Simulation summary

crystal; system; theory; remark; result
interstitial H at the coincidence interface of Pnma NiSi(010) with two sheets of graphene; most stable site, one solute atom per 1.13 nm², matched at 4:21 surface cells, rotated by 12.6°, graphene strained by 2.4% and 1%; r2SCAN+rVV10; an idealized interface, with no sites tried inside the graphene; "nearest Si neighbor distance of the H solute 1.48 angstrom; QTAIM charge of the H solute -0.69 e; Hirshfeld magnetic moment on the H solute atom 0.00 Bohr magnetons; atomic volume of the H solute (Voronoi) 16.7 Å3"
interstitial H at the coincidence interface of tetragonal MoSi2(110) with two sheets of graphene; most stable site, one solute atom per 0.71 nm², matched at 4:13 surface cells, rotated by 13.9°, graphene strained by 2.1% and 1.8%; r2SCAN+rVV10; an idealized interface, with no sites tried inside the graphene; "nearest Si neighbor distance of the H solute 1.76 angstrom; nearest Mo neighbor distance of the H solute 1.80 angstrom; QTAIM charge of the H solute -0.54 e; atomic volume of the H solute (Voronoi) 12.1 Å3"
interstitial H at the coincidence interface of C54 TiSi2(001) with two sheets of graphene; most stable site, one solute atom per 0.59 nm², matched at 1:4 surface cells, rotated by 0.1°, graphene strained by -2.8% and -3.4%, with a the shortest axis and c the longest; r2SCAN+rVV10; an idealized interface, with no sites tried inside the graphene; "nearest Si neighbor distance of the H solute 1.56 angstrom; nearest Ti neighbor distance of the H solute 2.01 angstrom; QTAIM charge of the H solute -0.70 e; Hirshfeld magnetic moment on the H solute atom 0.00 Bohr magnetons; atomic volume of the H solute (Voronoi) 14.2 Å3"
interstitial H at the metastable form of the coincidence interface of Si-terminated NiSi2(111) with O-terminated α-quartz SiO2(0001); optimal segregation site, A = 0.88 nm² per solute, coincidence lattice of 7:4 surface meshes, azimuthal rotation 19.1°, SiO₂ strained by 2.4% and 2.4%; DFT (r2SCAN); "an idealized interface, with no sites tried inside the SiO2; the partner has distorted; the clean interface may be only metastable"; "nearest Si neighbor distance of the H solute 1.49 angstrom; QTAIM charge of the H solute -0.66 e; atomic volume of the H solute (Voronoi) 21.2 Å3"